SiBrCH3 surface species on a Mo5Si3(110) slab with silicon termination was studied in rev-vdW-DF2, where its shortest Si–Mo bond length between adsorbate and surface equals 2.52 Å, its internal C-H bond length of the adsorbate equals 1.10 Å, its internal C-Si bond length of the adsorbate equals 1.89 Å and its internal Si-Br bond length of the adsorbate equals 2.31 Å.